Calculated properties

Compound	Symmetry	Case	Method	Result
RbNaMg₂Sb₂	P4mm	-	r²SCAN+rVV10	nearest neighbours (Mg–Sb) 2.88 Å; nearest neighbours (Na–Sb) 3.48 Å; nearest neighbours (Rb–Sb) 3.57 Å
Sr₂PdZn	R3m	-	r²SCAN+rVV10	unscreened plasma energy of free electrons 4.10 eV; least unscreened plasma energy over polarisations 3.94 eV; lowest plasmon 5.32 eV; plasmonic quality −ε1/ε2 at 633 nm 1.3; sunlight absorbed by an opaque piece 35 %; daylight through a 10 nm film 55 %
LiTlCeSe₃	P2₁/m	-	r²SCAN+rVV10	nearest neighbours (Li–Se) 2.53 Å; nearest neighbours (Ce–Se) 2.76 Å; nearest neighbours (Tl–Se) 3.33 Å
LiBaHgF₆	P312	-	r2SCAN	quadrupole coupling size (Ba) 31.2 MHz; highest NQR line (Ba) 15.6 MHz; field gradient Vzz (F) 12.2 ×10²¹ V/m²; field gradient's asymmetry (F) 0.14
WFe₅	P4/mmm	-	r2SCAN	energy of formation 0.07 eV/atom
ScRh2Ge	P4/mmm	-	r2SCAN	volume 15.0 Å³/atom
HfCo4Sn6	I-42m	119Sn Mössbauer spectrum	r2SCAN	mean isomer shift against CaSnO3 or SnO2 1.82 mm/s
AgScSbS₄	Imma	-	r2SCAN	colour CIELAB (L*) 61; colour CIELAB (a*) -5; colour CIELAB (b*) 2; colour CIELAB (C*) 6